Simulation summary

Ruddlesden–Popper Sr3Ti2O7 in I4/mmm, point defect In_{Ti}, substituted fraction x = 1/8 by LDA (remark: doubtful: the moment doesn't fit the electron count, so bands are partly filled on this k-mesh) => total spin magnetic moment of the cell 0.733 μ_B, largest local magnetic moment (spin contribution) 0.063 μ_B
orthorhombic MgCu2SiSe4 in Pmn21, point defect Cl_{Se} (site 1 of 3), substituted fraction x = 1/16 by r2SCAN => total spin magnetic moment of the cell 1 μ_B, largest local magnetic moment (spin contribution) 0.282 μ_B